GeScSbTe4, sheet by PBE => nearest-neighbor distance averaged over all atoms 2.948 Å, thickness excluding van der Waals radii 10.60 Å, lattice parameter along the a axis 4.236 Å, mean distance d_avg of the 6 nearest atoms from the Sc site 2.974 Å
LaSnAlTiO6 in F-43m, uniaxial strain ∥ [111]: +2% by PBE (remark: doubtful: the cell's symmetry or starting geometry may have kept it from a lower structure) => nearest-neighbor distance averaged over all atoms 2.087 Å, shortest bond length from Al to its first coordination sphere 1.921 Å, maximum distance from Al to its first-shell neighbors 1.922 Å, average transverse strain -0.463 %
CsLiAu2Cl6 in I-4m2, at p = 3 GPa by r²SCAN (remark: doubtful) => nearest-neighbor distance averaged over all atoms 2.577 Å
HfMoSe2Te2, freestanding sheet by PBE => nearest-neighbor distance averaged over all atoms 2.656 Å, thickness excluding van der Waals radii 3.530 Å, lattice parameter along the a axis 3.632 Å, b 6.268 Å, mean distance d_avg of the 6 nearest atoms from the Mo site 2.689 Å
ZrV3Si4 in Pm, lattice parameters set to ZrTi3Si4 values by PBE => nearest-neighbor distance averaged over all atoms 2.527 Å, mean distance d_avg of the 7 nearest atoms from the V site 2.648 Å
HfGeSi2O8 in P2, lattice parameters set to HfSnSi2O8 values by r²SCAN => nearest-neighbor distance averaged over all atoms 1.851 Å, mean distance d_avg of the 6 nearest atoms from the Ge site 1.949 Å
InGa5S6 in Cm, on the lattice of InGa5Se6 by r2SCAN+D3(BJ) => nearest-neighbor distance averaged over all atoms 2.397 Å, mean distance d_avg of the 3 nearest atoms from the S site 2.416 Å
NbSSe in R3m, lattice parameters set to ReSSe values by PBE+D3(BJ) => nearest-neighbor distance averaged over all atoms 2.471 Å, mean distance d_avg of the 6 nearest atoms from the Nb site 2.495 Å
In3GaP4 in Amm2, on the lattice of In3GaAs4 by PBEsol => nearest-neighbor distance averaged over all atoms 2.543 Å, mean distance d_avg of the 4 nearest atoms from the P site 2.592 Å
δ-tungsten mononitride in P-6m2, [11-20] axis strained by +1.5%, remaining dimensions unchanged by PBE => nearest-neighbor distance averaged over all atoms 2.204 Å, shortest bond length from W to its first coordination sphere 2.204 Å, maximum distance from W to its first-shell neighbors 2.215 Å
Sn2W2MoS10, freestanding sheet by r²SCAN => nearest-neighbor distance averaged over all atoms 2.438 Å, thickness excluding van der Waals radii 3.132 Å, lattice parameter along the a axis 3.319 Å, b 30.41 Å, mean distance d_avg of the 6 nearest atoms from the Sn site 2.635 Å
LaYTa2O8 in P2, +1.5% shear deformation between [010] and [100] by PBE => nearest-neighbor distance averaged over all atoms 2.005 Å, shortest bond length from O to its first coordination sphere 1.883 Å, maximum distance from O to its first-shell neighbors 2.207 Å
Ga3AlP2As2 in Pmm2, [001] axis strained by +2%, remaining dimensions unchanged by PBE => nearest-neighbor distance averaged over all atoms 2.435 Å, shortest bond length from Al to its first coordination sphere 2.415 Å, maximum distance from Al to its first-shell neighbors 2.477 Å
TiMoSi4 in Amm2, (100) in-plane biaxial strain of +2.4%, no out-of-plane cell relaxation by PBEsol => nearest-neighbor distance averaged over all atoms 2.515 Å, shortest bond length from Mo to its first coordination sphere 2.621 Å, maximum distance from Mo to its first-shell neighbors 2.979 Å
Hf2Sn2TeS3Se4, freestanding sheet, biaxial strain ε_∥ = +2% by PBE => nearest-neighbor distance averaged over all atoms 2.595 Å, thickness excluding van der Waals radii 3.344 Å, shortest bond length from Hf to its first coordination sphere 2.441 Å, maximum distance from Hf to its first-shell neighbors 3.014 Å
defect chalcopyrite zinc gallium selenide, (001) in-plane biaxial strain of +2%, no out-of-plane cell relaxation by PBEsol => nearest-neighbor distance averaged over all atoms 2.441 Å, shortest bond length from Se to its first coordination sphere 2.434 Å, maximum distance from Se to its first-shell neighbors 2.477 Å